r2SCAN+rVV10 run on Ge(100)-(2×1), with one OH and one H on each dimer, and every OH on the same side of the row, band of the Hf-O stretch of O bonded to Ge and Hf (mixed with the Ge-O stretch of O bonded to Ge and Hf; one mode per cell) at the reacting site after the step O-H* + HfCl4 → O-HfCl3* + HCl, 1.3 nm² cell (remark: the product may have lower forms) finished: band position (harmonic approximation) = 789 cm⁻¹, ν̃_harm with H replaced by ²H = 803 cm⁻¹